r2SCAN+rVV10 gives single Pd atom on suspended single-layer 1T-HfSe$_2$ with one V_Se in the top face (at the transition state for passing through) a z − z$_{mid}$, with z$_{mid}$ the mid-plane of the sheet of -0.15 Å, a QTAIM charge of Pd of -0.41 e, a minimum Pd–Se separation of 2.57 Å, a minimum Pd–Hf separation of 2.61 Å and a deformation energy of the sheet of 0.43 eV. r2SCAN+rVV10 gives single K atom on suspended single-layer 1H-WS$_2$ with one V_S in the top face (where it lands from below) (remark: this method missed its lab check) a z − z$_{mid}$, with z$_{mid}$ the mid-plane of the sheet of -4.03 Å. r2SCAN+rVV10 predicts that Ir adatom on free-standing h-BN monolayer with one 90°-rotated bond (Stone-Wales defect) (at the transition state for passing through) (remark: the atom heals the defect) has a z − z$_{mid}$, with z$_{mid}$ the mid-plane of the sheet of 1.69 Å, a QTAIM charge of Ir of -0.32 e, an Ir magnetic moment (Hirshfeld) of 0.60 μ_B, a N↑ − N↓ of 1 μ_B, a minimum Ir–B separation of 2.03 Å and a minimum Ir–N separation of 2.12 Å. r2SCAN+rVV10 gives one Cs atom on free-standing monolayer 1H-MoS2 with two neighbouring S vacancies in the upper face (where it lands from above) (remark: this method missed its lab check) a z − z$_{mid}$, with z$_{mid}$ the mid-plane of the sheet of 3.72 Å. r2SCAN+rVV10 predicts that single Fe atom on suspended single-layer 1T-HfSe$_2$ with one V_Se in the top face (at the transition state for passing through) has a z − z$_{mid}$, with z$_{mid}$ the mid-plane of the sheet of -0.29 Å, a QTAIM charge of Fe of -0.12 e, a minimum Fe–Se separation of 2.46 Å, a minimum Fe–Hf separation of 2.55 Å and a deformation energy of the sheet of 0.38 eV. r2SCAN+rVV10 predicts that one Cr atom on free-standing monolayer GaSe with one Se vacancy in the upper face (at the transition state for passing through) (remark: the highest hop lies on one face, not in the crossing) has a z − z$_{mid}$, with z$_{mid}$ the mid-plane of the sheet of -3.27 Å, a QTAIM charge of Cr of 0.83 e, a Cr magnetic moment (Hirshfeld) of 4.24 μ_B, a N↑ − N↓ of 4 μ_B, a minimum Cr–Se separation of 2.43 Å and a minimum Cr–Ga separation of 2.66 Å. r2SCAN+rVV10 gives one Au atom on free-standing monolayer 1H-WSe2 with one W vacancy (where it lands from below) (remark: this method missed its lab check) a z − z$_{mid}$, with z$_{mid}$ the mid-plane of the sheet of -0.49 Å. r2SCAN+rVV10 gives one Ti atom on free-standing monolayer 1T-TiS2 with one S vacancy in the upper face (where it lands from below) (remark: this method missed its lab check) a z − z$_{mid}$, with z$_{mid}$ the mid-plane of the sheet of -2.30 Å. r2SCAN+rVV10 predicts that one Al atom on substrate-free monolayer 1H-WSe$_2$ with an isolated O_Se point defect in the top Se sublayer (where it lands from below) (remark: this method missed its lab check) has a z − z$_{mid}$, with z$_{mid}$ the mid-plane of the sheet of -3.49 Å. r2SCAN+rVV10 predicts that one Mo atom on free-standing monolayer 1H-MoS2 with one S vacancy in the upper face, at 2% biaxial tension (at the transition state for passing through) (remark: the top is a crossing of two electronic states) has a z − z$_{mid}$, with z$_{mid}$ the mid-plane of the sheet of -1.93 Å, a QTAIM charge of Mo of 0.88 e, a Mo magnetic moment (Hirshfeld) of 1.71 μ_B, a N↑ − N↓ of 0 μ_B, a minimum Mo–S separation of 2.20 Å and a closest Mo-Mo contact of 2.60 Å. r2SCAN+rVV10 predicts that one Pd atom on free-standing monolayer 1H-MoSe2 with a vacancy of one Mo and three of its Se neighbours (cut from the upper face) (where it lands from above) (remark: this method missed its lab check) has a z − z$_{mid}$, with z$_{mid}$ the mid-plane of the sheet of -0.37 Å. r2SCAN+rVV10 predicts that single Sr atom on freestanding 1H-MoS$_2$ monolayer with two adjacent S vacancies in the top S layer (at the transition state for passing through) has a z − z$_{mid}$, with z$_{mid}$ the mid-plane of the sheet of -0.44 Å, a QTAIM charge of Sr of 1.24 e, a Sr magnetic moment (Hirshfeld) of 0.00 μ_B, a N↑ − N↓ of 0 μ_B, a minimum Sr–S separation of 2.65 Å and a minimum Sr–Mo separation of 2.78 Å.